DFT results

* p(2×2)-O/Ir(111) (0.25 ML, fcc hollow), surface Ir atom (bonded to 9 Ir, and to C of the adsorbate; 1.1 Å below the adsorbate-free surface's top heavy atom) beside intact adsorbed Ru(EtCp)2, adsorption density 0.98 nm⁻²: r²SCAN ΔSCF on r²SCAN+rVV10 geometries (remark: its lab check passed, but had no case like this; partly dissociated, with a bond stretched by over 18%) Ir 4f7/2 binding energy (referenced to the Fermi level, calibrated to one measured line) 60.48 eV, Ir 4f7/2 CLS relative to the substrate component -0.33 eV, Ir 4f7/2 XPS shift due to initial-state effects, measured from the substrate's own peak -0.51 eV, final-state term of ΔE_B(Ir 4f7/2) relative to the substrate peak 0.18 eV